DFT results

low-density a-InGaZnO$_4$ (ρ = 5.53 g/cm³), O atom (bonded to 3 In and 1 Zn; 2.66 Å from the defect) at an O vacancy holding one H (charge -1; as H on metal; the missing O was bonded to 3 In and 1 Zn; nearest metals In at 1.7 Å, Zn at 2.0 Å, In at 2.5 Å, In at 2.7 Å and In at 2.8 Å) / HSE06 on r2SCAN geometries (remark: such values missed their lab check; a learned potential made the glass; it may ionize in a larger cell; metals trap two of the electrons, and in HSE06 such forms are almost never as stable as charge +1; the sign means little, as η is near 1) / ¹⁷O C_Q: 2.63 MHz